First-principles data

- free-standing (010) slab of nonpolar orthorhombic (Pbcn) HfO₂ with 2 cation layers, Miller indices referred to a 4.9 × 5.7 × 5.2 Å cell, clean surface: r2SCAN+rVV10 (remark: not checked against measurements; the k-mesh can miss a band edge) IP (average of both sides) 7.51 eV, depth of the conduction band minimum below the vacuum level, averaged over both faces 2.99 eV, calculated VBM–CBM gap (counting any surface states) 4.5 eV
- unsupported 8-cation-layer (011) slab cleaved from ferroelectric o-Hf₀.₅Zr₀.₅O₂ (Pca21), polar axis c, Hf and Zr in alternate planes, with 1 × (3 O replaced by 2 N) on each face per 37 Å² cell: one-shot HSE06 on r2SCAN+rVV10 orbitals and geometries (remark: this method missed its lab check; the k-mesh can miss a band edge) IE from the bulk valence band edge (P⁺ face) 7.17 eV, bulk-based ionization potential (IP) of the negative polar face 7.75 eV
- unsupported 12-cation-layer (011) slab cleaved from ferroelectric o-ZrO₂ (Pca21), polar c axis, 38 Å² surface cell with 3 H₂O adsorbed per face and 1 H⁺ moved from the P+ face to the P− face: r2SCAN+rVV10 (remark: not checked against measurements; sensitive to the arrangement of H; the k-mesh can miss a band edge) ionization energy at the positive polar face 6.49 eV, ionisation energy I of the surface with negative bound charge 5.99 eV, electron affinity χ of the positively poled surface 2.20 eV, χ (P⁻ surface) 1.70 eV, calculated VBM–CBM gap (counting any surface states) 4.3 eV